Simulation summary

Calculations on a bilayer of GaSe-type In2SeTe (Se-In-In-Te from the bottom) sliding from AbbA BccB to AbbA CaaC stacking (stacking notation starts at the bottom, capitals mark anions) with rev-vdW-DF2 (remark: not checked against measurements) yield an in-plane lattice constant held at the single-layer value of 4.183 Å, a change in the electrostatic potential step (top vacuum minus bottom vacuum) of 34.6 mV and a magnitude of ΔP_2D/2 on switching (out-of-plane dipole per unit area) of 0.153 pC/m.
Calculations on a Pb adatom on Ir(100) with r²SCAN+rVV10 yield a closest Ir separation at the diffusion saddle point (lowest-barrier hop) of 2.71 Å, an adatom z coordinate at the saddle point of the easiest hop, with the clean surface's topmost atom at z = 0 of 2.34 Å, a q_Bader at the saddle point of the easiest hop of 0.67 e and an abs(m_s) of the adatom from Hirshfeld partitioning, saddle point of the lowest-barrier hop of 0.00 μB.
With r²SCAN, we obtain for the point defect Nb_Ga in wurtzite GaN in P6_3mc, No. 186 (charge state +1, 1 unpaired electron) a d(Nb–N) to the closest N atom of 1.98 Å, a Nb–N stretching force constant for the nearest N atom of 13.4 eV/Å², a niobium–nitrogen separation for the 2nd to 3rd closest neighbouring nitrogen atoms of 2.01 Å, a bond-stretching force constant between niobium and each of its 2nd to 3rd closest nitrogen atoms of 11.3 eV/Å², a Nb–N distance (4th nearest N atom) of 2.05 Å and a k_stretch(Nb–N) for the 4th nearest N of 10.5 eV/Å².
Calculations on diffusion of the pair of substitutional C and a vacancy on Si sites in bulk fluorite NiSi2 with r²SCAN (remark: not checked against measurements; the defect's lowest form includes an antisite, and might come apart) yield a migration energy of 1.43 eV.
With r²SCAN+rVV10, we obtain for B2H6 adsorbed on bare hexagonal La2O3(0001) (not dissociated, surface concentration 0.83E14 cm-2) (remark: at best metastable, as a reacted form is lower in r2SCAN+rVV10) an E_def,surf of 0.02 eV, an adsorbate distortion energy of 0.00 eV, an interaction energy of adsorbate and substrate frozen in their adsorbed geometries of -0.39 eV and a dispersion component of the adsorption energy from the nonlocal correlation functional of -0.20 eV.
With harmonic transition-state theory on optB88-vdW//rev-vdW-DF2, we obtain for the reaction Ru(C6H6)(chd)* → Ru(cyclo[CCHCHCHCHCH])(chd)* + H* on Ru(10-11) (chd: 1,3-cyclohexadiene) (remark: the same calculation in rev-vdW-DF2 missed its lab check on barriers; an adsorbate's ring lies on the surface, and has nearly left its metal) a base-10 logarithm of the per-site reverse rate constant in s⁻¹ at 300 °C and unit coverages of -18.3.
With PBEsol on HSE06 geometries, we obtain for the point defect Zn_Zr in monoclinic ZrO2 (charge -1, spin 1/2, about C1 symmetry, nucleus: Zr with 7 O at 2.06 to 2.28 Å, 2.13 Å from the atom with the most spin) (remark: this charge is never the stable one; the isotropic part is numerically unsure by about 3 MHz; the isotropic part lacks core polarization) an a_iso(⁹¹Zr) of 8.15 MHz.
With r²SCAN with a full core hole, we obtain for the mean spectrum of 48 random O atoms in a-In–Ga–Zn–O with cation ratio In:Ga:Zn = 5:1:3 (pristine, broadened by 1 eV, energies aligned to the experimental peak of ZnO) (remark: not checked against measurements; a learned potential made the glass) an oxygen K-edge photoabsorption cross section at peak 1 of 2 of 0.89 Mb and a σ_peak (O K-edge, 2nd of 2 peaks) of 0.75 Mb.
Calculations on the In_Sn–Sb_Sn complex in rutile SnO2 in P4_2/mnm, No. 136 (charge +1, spin 1/2, about Cs symmetry, nucleus: Sn with 6 O at 2.01 to 2.17 Å, 2.17 Å from the atom with the most spin) with DD-PBE0 on HSE06 geometries (remark: the isotropic part lacks core polarization) yield an isotropic ¹¹⁹Sn hyperfine coupling constant A_iso of 102 MHz and a ¹¹⁹Sn dipolar hyperfine coupling T (A∥ = a_iso + 2T) of 5.46 MHz.
Calculations on the reaction GeCl4(g) + H* → GeCl3* + HCl(g) (exchange with a surface group; the two bonds swap partners) at a surface Ge atom on hydrogen-terminated Ge(111) surface (1.25 nm² simulation cell) with r²SCAN+rVV10 yield a change in zero-point energy from the separated reactants to the separated products of -0.04 eV.
With rev-vdW-DF2, we obtain for SiHI2 adsorbed on the Si-terminated (110) face of Mo3Si after preadsorption of 3.0 CO species per nm² (periodic surface cell of 1.35 square nanometres) (remark: this method missed its lab check on clean surfaces) a reaction energy to form it from the gases HI, SiH4 and H2 of -3.35 eV.
With r²SCAN ΔSCF on r²SCAN+rVV10 geometries, we obtain for a C atom (bonded to H and 2 C, and to Zn of the surface) of intact adsorbed Pt(MeCp)Me3 on amorphous InGaZnO4 with 6.9 OH per nm² (coverage 0.86 per nm²) (remark: not checked against measurements; one small patch, and a learned potential made the glass; the surface is metastable, as it has a lower form; partly dissociated, with a bond stretched by over 18%; a bond of the surface opens) a core-level C 1s binding-energy shift (relative to C bonded to H, 2 C and Pt in gaseous Pt(MeCp)Me3, 1.41, 1.43 and 2.33 Å from its heavy neighbours) of -1.43 eV, an initial-state part of the C 1s shift (relative to C bonded to H, 2 C and Pt in gaseous Pt(MeCp)Me3, 1.41, 1.43 and 2.33 Å from its heavy neighbours) of -0.50 eV and a final-state (screening) part of the C 1s shift (relative to C bonded to H, 2 C and Pt in gaseous Pt(MeCp)Me3, 1.41, 1.43 and 2.33 Å from its heavy neighbours) of -0.93 eV.
Calculations on the point defect Cr_Ta in TaN in P-6m2, No. 187 with r²SCAN yield a Cr Bader charge of 1.03 e, a Cr magnetic moment of 1.95 μB, a defect relaxation volume of -3.0 Å^3, a shortest Cr-N interatomic distance of 2.16 Å and a shortest Cr-Ta interatomic distance of 2.79 Å.
With r²SCAN, we obtain for the B_Mg–Na_Mg complex in MgO in Fm-3m, No. 225 (in the q = 0 charge state) an O Bader charge averaged over 2 atoms located 1.4 Å from the center of the defect of -1.66 e, a QTAIM charge of a single O atom 2.2 Å away from the defect centre of -1.65 e, a QTAIM charge of a single O atom 2.4 Å away from the defect centre of -1.68 e, a Mg Bader charge averaged over 2 atoms located 2.5 Å from the center of the defect of 1.67 e, a QTAIM charge of a single O atom 2.7 Å away from the defect centre of -1.65 e and an O Bader charge averaged over 3 atoms located 3.1 Å from the center of the defect of -1.65 e.
With HSE06+D3(BJ)//r²SCAN+rVV10, we obtain for Al_6 on hydroxylated m-HfO2(-111) (2.3 terminal and 2.3 bridging OH groups per nm²) (best structure from the search, no reaction with the substrate) (remark: the same calculation in r2SCAN+rVV10 missed its lab check; rests on an intact structure that is metastable against reacting with the surface) an energy gain per atom on clustering of isolated adatoms (positive if clustering is favourable) of 0.45 eV, a mean adsorption energy per atom relative to free atoms (positive = exothermic) of 2.84 eV and a fragmentation energy into adsorbed clusters of 4 and 2 atoms of 1.31 eV.
Calculations on the reaction F* + H* → HF(g) (recombinative desorption) at two top atoms that face each other across a trough (Ge-F and Sn-H) on otherwise H-terminated Ge(110) (1.36 nm² simulation cell) with RPBE//r²SCAN+rVV10 (remark: r2SCAN+rVV10 missed its lab check on barriers) yield a reaction barrier of 1.00 eV, an E_b,rev referenced to the adsorbed products of 0.07 eV and an E_a,overall incl. desorption (largest energy increase from any state to a later one) of 1.10 eV.